{"formula": "La5Si3", "sg": "No. 140", "xc": "DFT-r2SCAN", "shear modulus [GPa]": 29, "Young's modulus [GPa]": 74}
{"formula": "La5AlTe4", "sg": "No. 87", "xc": "r2SCAN+rVV10", "shear modulus [GPa]": 29, "Young's modulus [GPa]": 74}
{"formula": "KLaPdO3", "sg": "C2/m", "xc": "DFT-r2SCAN", "shear modulus [GPa]": 43, "Young's modulus [GPa]": 109}
{"formula": "Hf5ZrN6", "sg": "P63/mcm", "xc": "DFT-r2SCAN", "shear modulus [GPa]": 184, "Young's modulus [GPa]": 450}